Computed values

[r2SCAN meta-GGA] Sr4Ga10Ge13 [I-43m], (321) surface: surface energy = 0.8 J/m²
[r2SCAN+rVV10] Rb2BrCl5 [Pmn21], (110) surface: surface energy = 0.2 J/m²
[r2SCAN meta-GGA] ScSi [Pnma], (110) surface: surface energy = 1.4 J/m²
[r2SCAN+rVV10] MgIrSbS3 [P21], (102) surface: surface energy = 0.9 J/m²